First-principles data

- CaYSc2 [P4mm]: DFT (r2SCAN) magnetic moment on the yttrium atom -0.44 μ_B
- FeBaSi3 [I4mm]: DFT (r2SCAN) magnetic moment on the iron atom 2.16 μ_B